First-principles data

## aqueous [Pb(OH)2(H2O)2], distorted seesaw, singlet
ωB97M-V/SMD//B3LYP-D4 with no outer waters results
Wiberg bond order from Pb to hydroxide: 0.56
lowest Wiberg bond order from Pb to water: 0.15
highest Wiberg bond order from Pb to water: 0.16